Computed values

When interstitial Cl atom in the vicinity of the a-HfO₂/a-InGaZn₄O₇ interface (3.2 Å into the amorphous InGaZn4O7 from interface 2, bonded to 3 Hf + 1 In + 1 Zn at charge +3, bonded to 2 Zn at charge -1) is calculated with r²SCAN (remark: one site in one model; a metastable level in HSE06; the glass itself may hold the carrier; the same calculation in HSE06 missed its lab check), the 0/-1 trap level above the valence band edge of amorphous InGaZn₄O₇ is 0.67 eV.